Task: estimate the HSE06@PBE result for CdSn₃Mg₂O₆ [P4mm].
Answer: calculated band gap 1.92 eV